First-principles data

1. Cu3PdN in Pm-3m: DFT-PBE near-Fermi-level density of states (DOS, window half-width ≈ 0.2 eV) 0.106 states/eV per atom, arithmetic mean of the Voigt and Reuss shear moduli 61.77 GPa, polycrystalline Young's modulus (Hill) 165.2 GPa, c11 276.8 GPa, c12 114.5 GPa, c44 51.43 GPa
2. ZrHf in R-3m, No. 166: DFT-r2SCAN near-Fermi-level density of states (DOS, window half-width ≈ 0.2 eV) 1.426 states/eV per atom, Fermi-surface average of vF 4.531 10⁵ m/s, arithmetic mean of the Voigt and Reuss shear moduli 39.69 GPa, polycrystalline Young's modulus (Hill) 104.8 GPa, ΔE relative to P-6m2 77.60 meV/atom, Hill-averaged Poisson ratio 0.320